Simulation summary

MnNiS2O8 (P-3m1); PBEsol; total magnetic moment per atom: 0.58 μB/atom